Simulation summary

Within one-shot HSE06 on r2SCAN+rVV10 orbitals and geometries, a free-standing (010) slab of antipolar orthorhombic (Pbca) Hf$_{0.5}$Zr$_{0.5}$O$_{2}$ with 6 cation layers (indexing cell: 10.0 × 5.2 × 5.1 Å, cation order: alternating Hf/Zr planes, biaxial strain: +1.5%, adsorbates: none) (remark: not checked against measurements; it may have no barrier to the lower form; only metastable) is found to have a γ$_{surf}$ (mean of both faces, relative to the equally strained crystal) of 1.50 J m-2 and a total energy referenced to the zero-strain bulk monoclinic phase (space group P21/c) of 481.7 meV per cation. Within r2SCAN+rVV10, a free-standing (001) slab of antipolar orthorhombic (Pbca) ZrO$_{2}$ with 6 cation layers (indexed with a = 10.1 Å, b = 5.3 Å, c = 5.1 Å, 2 × (O → NH) per 53 Å² on each surface) (remark: not checked against measurements) is found to have a γ$_{surf}$ (mean of both faces, relative to the crystal and free NH3 and H2O at 0 K) of 2.71 J m-2, a relative energy (references: monoclinic P21/c bulk, free NH$_{3}$ and free H$_{2}$O, 0 K) of 768.9 meV per cation and a total energy of the corresponding bulk phase relative to the bulk m-phase (P21/c) of 21.0 meV per cation. Within r2SCAN on r2SCAN+rVV10 geometries, a free-standing (110) slab of polar orthorhombic (Pca21) HfO$_{2}$ with 4 cation layers (c as the polar axis, unpassivated) (remark: not checked against measurements; it may have no barrier to the lower form; only metastable) is found to have a γ$_{surf}$ (mean of both faces) of 1.74 J m-2, a relative energy ΔE referenced to monoclinic P21/c bulk of 1054.2 meV per cation and a magnitude of the vacuum-level offset between the two faces of 0.00 eV. a freestanding (001) film of orthorhombic TiO$_{2}$ (brookite, space group Pbca) with a thickness of 6 cation layers (indices w.r.t. 9.2×5.4×5.1 Å cell, O swapped for 2 Cl on both sides, 1× per side per 50 Å²) was studied in r2SCAN+rVV10 (remark: not checked against measurements), where its γ$_{surf}$ (mean of both faces, relative to the crystal and free HCl and H2O at 0 K) equals 0.78 J m-2, its oxygen-to-chlorine substitution energy of the bare film per O replaced by 2 Cl (reactant HCl, byproduct H$_{2}$O, negative if favorable) equals -1.935 eV, its magnitude of the vacuum-level offset between the two faces equals 0.00 eV and its ionization energy shift with respect to the bare film (referenced to the bulk band edge, average of both faces) equals 1.06 eV.